Simulation summary

Crystal; Space group; Method; Total energy with respect to the I-43d structure [meV/atom]
rhombohedral Hf3N4; R-3m; DFT-LDA; 60.75